Calculated properties

* MnRh5Al4 (P4/mmm): r²SCAN shortest Rh–Al distance 2.53 Å, shortest Mn–Rh distance 2.65 Å
* KV2(PO4)3 (Cc): r2SCAN+U shortest P–O distance 1.52 Å, shortest V–O distance 1.84 Å, shortest K–O distance 2.71 Å
* C7H13N3 (P-1, triclinic): r2SCAN+rVV10 shortest H–N distance 1.03 Å, shortest C–H distance 1.09 Å, shortest C–N distance 1.30 Å
* In2SnTe2 (C2/m, monoclinic): r2SCAN+rVV10 shortest Sn–Te distance 2.92 Å, shortest In–Te distance 2.98 Å, closest In–In contact distance 3.18 Å
* NaNpTe2O8 (P-1): r²SCAN shortest Np–O distance 1.81 Å, shortest Te–O distance 1.87 Å, shortest Na–O distance 2.33 Å
* TlMnPuBr6 (P-31c): r2SCAN+U+rVV10 shortest Mn–Br distance 2.70 Å, shortest Pu–Br distance 2.87 Å, shortest Tl–Br distance 3.25 Å
* TlUSe2F (P2_1/m, monoclinic): r2SCAN+rVV10 shortest U–F distance 2.08 Å, shortest U–Se distance 2.81 Å, shortest Tl–F distance 2.89 Å
* CrGaAl (P4_2/mmc, tetragonal): r²SCAN shortest Cr–Al distance 2.57 Å, shortest Cr–Ga distance 2.57 Å
* Sc8As3SeS4 (R-3m): r²SCAN shortest Sc–S distance 2.60 Å, shortest Sc–As distance 2.68 Å, shortest Sc–Se distance 2.75 Å
* Y4Te3Se4 (C2/m, monoclinic): r2SCAN+rVV10 closest Te–Te contact distance 2.78 Å, shortest Y–Se distance 2.80 Å, shortest Y–Te distance 3.09 Å
* CaPd6In6 (Immm, orthorhombic): r²SCAN shortest Pd–In distance 2.76 Å, shortest Ca–In distance 3.06 Å
* Li2ScUS4 (P2/m, monoclinic): r²SCAN shortest Sc–S distance 2.62 Å, shortest Li–S distance 2.64 Å, shortest U–S distance 2.75 Å
* NiRh14Ir (Amm2, orthorhombic): r²SCAN shortest Ni–Rh distance 2.65 Å, shortest Rh–Ir distance 2.66 Å, closest Rh–Rh contact distance 2.66 Å
* CaPdSb2 (Cmcm, orthorhombic): r2SCAN+rVV10 shortest Pd–Sb distance 2.59 Å, shortest Ca–Sb distance 3.33 Å
* Cs2TlYF6 (Fm-3m): r²SCAN shortest Y–F distance 2.16 Å, shortest Tl–F distance 2.66 Å, shortest Cs–F distance 3.42 Å
* strontium hexaaluminate (P6_3mc, hexagonal): r²SCAN shortest Al–O distance 1.76 Å, shortest Sr–O distance 2.71 Å
* La2BiTe (R-3m, rhombohedral): r2SCAN+rVV10 shortest La–Bi distance 3.27 Å, shortest La–Te distance 3.28 Å
* Ti4Ni2C (Fd-3m): r²SCAN shortest Ti–C distance 2.12 Å, shortest Ti–Ni distance 2.46 Å
* W2MoCr (P4/mmm, tetragonal): r²SCAN shortest W–Cr distance 2.64 Å, shortest W–Mo distance 2.71 Å
* Rb2NpCl6 (Fm-3m): r2SCAN+rVV10 shortest Np–Cl distance 2.59 Å, shortest Rb–Cl distance 3.63 Å
* Y3In3UTe8 (R-3m, rhombohedral): r2SCAN+rVV10 shortest Y–Te distance 3.08 Å, shortest U–Te distance 3.09 Å, shortest In–Te distance 3.35 Å
* V6RhAs (Pm-3): r²SCAN closest V–V contact distance 2.37 Å, shortest V–As distance 2.65 Å, shortest V–Rh distance 2.65 Å
* CaFe2O4-type CaCo2O4: r2SCAN+U shortest Co–O distance 1.90 Å, shortest Ca–O distance 2.32 Å
* vanadium pentafluoride (P2_1, monoclinic): r2SCAN+rVV10 shortest V–F distance 1.69 Å